First-principles data

According to DFT-HSE06, C on the As site in As2Se3 (arsenic triselenide) in C2/m, monoclinic (at the 4i position with 3 Se nearest neighbours at 2.47 Å on average) (remark: this method missed its lab check) has an ε(1+/1−) − Ev of 0.69 eV and an Ec − ε(1+/1−) of 0.33 eV.

According to r2SCAN with HSE06 band edges, Si on the O site in α-gallium oxide (remark: an unsure finite-size correction; the host's gap may be too narrow) has an ε(6+/4+) − Ev of 2.40 eV, an Ec − ε(6+/4+) of 2.24 eV, an ε(4+/2+) − Ev of 3.68 eV and an Ec − ε(4+/2+) of 0.96 eV.